PBEsol + Landauer transport run on S at the Σ5 (310)[001] symmetric tilt boundary in body-centred cubic Mo, interstitial, 1.27 solute atoms per nm² (remark: the same calculation in r2SCAN missed its lab check on pure metals' clean boundaries; may not be converged) finished: Δγ_GB (specific resistance change from the clean GB) = 0.111 fΩ m², areal resistance = 0.749 fΩ m², mean reflection coefficient for electrons = 48.7 %, areal Landauer conductance = 0.6496 ×10¹⁵ S/m²
PW6B95-D3(BJ)//ωB97X-D3(BJ) run on the gas-phase oxidative addition RhCl(CO)2 + SiH2Cl2 → Rh(SiH2Cl)Cl2(CO)2 (remark: the same calculation in ωB97M-V missed its lab check on activation energies) finished: singlet TS enthalpy relative to isolated reactants (T = 298 K) = -35.4 kJ mol⁻¹
LAK on r²SCAN geometries run on amorphous multicomponent oxide with In, Ga and Zn cations in a mole ratio of 5:1:6, In atom (bonded to 4 O and 1 H; to 5 O without the defect; 1.95 Å from the defect) at an O vacancy holding one H (charge +1; as H on metal; the missing O was bonded to 2 In and 2 Zn; nearest metals Zn at 2.2 Å, In at 2.2 Å, Zn at 2.6 Å, Zn at 2.6 Å and In at 2.7 Å) (remark: such values missed their lab check, which had only other elements; a learned potential made the glass) finished: C_Q(¹¹⁵In) = 265 MHz
LAK on r²SCAN geometries run on amorphous In-Ga-Zn oxide (In:Ga:Zn = 2:2:1), Ga atom (bonded to 4 O at 1.81 to 1.90 Å) (the lower in coupling of 2 such), defect-free, quenched sample 3 (remark: such values missed their lab check; a learned potential made the glass) finished: NQCC C_Q for Ga-71 = 16.7 MHz
DD-PBE0 on HSE06 geometries run on α-quartz SiO2, P on the O site (P_O), charge 0, spin 1/2, about C1 symmetry, nucleus: O with 2 Si at 1.61 Å, 3.13 Å from the atom with the most spin finished: ¹⁷O hyperfine coupling (A_xx + A_yy + A_zz)/3 = -4.80 MHz, electron–nuclear dipolar coupling constant T for ¹⁷O (A∥ = A_iso + 2T) = -3.32 MHz, ¹⁷O quadrupolar coupling constant C_Q = -5.25 MHz, net spin within the atom's Voronoi cell = 0.021 electrons
ωB97M-V//ωB97X-D3(BJ) run on electron-impact ion-pair formation from gas-phase GeCl3(NSi2H6) yielding GeCl3⁻ and rearranged NSi2H6⁺ (remark: not checked against measurements) finished: thermochemical onset at 0 K = 5.67 eV
optB88-vdW//rev-vdW-DF2 run on reaction Pt(MeCp)(CH3)3(g) + SiH3N(CH3)2(g) → PtSi(s) + cyclo[C(CH2)CHCHCHCH](g) + CH3NCH2(g) + 3/2 C2H4(g) + 4 H2(g) (remark: this method missed its lab check, putting depositions too far uphill) finished: electronic reaction energy ΔE_r = 1.61 eV, ΔG_rxn (200 °C, each gas at 1 bar) = -2.39 eV, ΔG_rxn (300 °C, each gas at 1 bar) = -3.07 eV, ΔG_rxn (400 °C, each gas at 1 bar) = -3.76 eV
rev-vdW-DF2 run on sublimation 1/2 Hf2(NMe2)8(s) → HfC8H24N4(g), molecular crystal, space group C2/c, 2 formula units per primitive cell (remark: this method missed its lab check on differences between like compounds) finished: ZPE(gas) − ZPE(crystal) = -9.0 kJ mol⁻¹
ωB97M-V//r²SCAN+rVV10 run on B2H6 on β-Si3N4(0001) with surface coverages of 6.0 OH/nm² and 6.0 NH/nm², coverage 0.67 per nm², intact (remark: not checked against measurements; the surface is metastable, as it has a lower form) finished: adsorption energy, negative when adsorption is favourable = -0.33 eV
PBEsol on HSE06 geometries run on cubic Y2O3 (space group Ia-3), vacancy of Y, charge +1, spin 1, on the Y site with 6 O at a mean 2.28 Å, about C1 symmetry, nucleus: Y with 6 O at 2.17 to 2.40 Å, 2.4 Å from the atom with the most spin (remark: the state is in doubt) finished: net spin within the atom's Voronoi cell = -0.006 electrons
ωB97M(2)//PBE0-D3(BJ) run on the gas-phase reaction ZrCl(NH2)3 → ZrCl(NH2)2 + NH2 (remark: not checked against measurements) finished: bond dissociation enthalpy at 298 K = 418.2 kJ mol⁻¹
CCSD(T)//ωB97X-D3(BJ) run on dipolar dissociation (DD) channel e + CH2CHO → H⁻ + [CHCHO]⁺ + e (gas phase, rearranged cation), parent molecule: vinoxy radical (remark: not checked against measurements) finished: thermochemical onset at 0 K = 10.35 eV